Calculated properties

## monoclinic Ca4HfO8Pt (space group P2/m), -4.5% biaxial strain in the (010) plane, other dimensions held
PET-OMAD-S (machine-learned potential) results
strain energy per atom: 52.67 meV/atom
half-trace of the in-plane stress tensor (compression negative): -16.45 GPa

## kesterite CZTSe (space group I-4), +0.75% biaxial strain in the (110) plane
SG4 results
strain energy per atom: 0.787 meV/atom
half-trace of the in-plane stress tensor (compression negative): 0.802 GPa

## trigonal Ge2Se5Sn4Te (space group P3m1), +3% shear strain between [1-100] and [11-20]
PET-OMat-S (machine-learned potential) results
strain energy per atom: 1.805 meV/atom
shear stress τ: 0.710 GPa

## monoclinic AlAs5Ga6N2 (space group Cm), -3.6% uniaxial strain along [010]
PBEsol results
strain energy per atom: 9.958 meV/atom
tension-positive uniaxial stress: -4.834 GPa

## monoclinic C6H10S2 (space group P21/c), +1.5% biaxial strain in the (001) plane, other dimensions held
PET-OMAD-S+D3(BJ) (machine-learned potential) results
strain energy per atom: 0.265 meV/atom
half-trace of the in-plane stress tensor (compression negative): 0.283 GPa

## monoclinic CoNbTa2Zr2 (space group C2/m), +2% uniaxial strain along [001], other dimensions held
PET-OMAD-S (machine-learned potential) results
strain energy per atom: 4.258 meV/atom
tension-positive uniaxial stress: 3.701 GPa

## monoclinic AlCsS2 (space group C2/c), -2.25% uniaxial strain along [010]
PBEsol results
strain energy per atom: 1.010 meV/atom
tension-positive uniaxial stress: -0.451 GPa

## orthorhombic Hg3MgS4 (space group Amm2), +3.6% shear strain between [001] and [010]
BEEF-vdW results
strain energy per atom: 2.384 meV/atom
shear stress τ: 0.799 GPa

## tetragonal Hf4N4Zr (space group I4/m), -1% biaxial strain in the (001) plane
HSE06 results
strain energy per atom: 3.628 meV/atom
half-trace of the in-plane stress tensor (compression negative): -4.154 GPa

## rhombohedral C4Cl3CoO4Si (space group R3), -1.5% uniaxial strain along [11-20]
rVV10 results
strain energy per atom: 0.070 meV/atom
tension-positive uniaxial stress: -0.078 GPa

## layered hexagonal MgMoN2, +1.5% biaxial strain in the (0001) plane
CHGNet 0.3.0+D3(BJ) (machine-learned potential) results
strain energy per atom: 5.133 meV/atom
half-trace of the in-plane stress tensor (compression negative): 5.594 GPa

## tetragonal CdPb3Se4 (space group P4/mmm), +2% biaxial strain in the (100) plane
LDA results
strain energy per atom: 6.465 meV/atom
half-trace of the in-plane stress tensor (compression negative): 1.974 GPa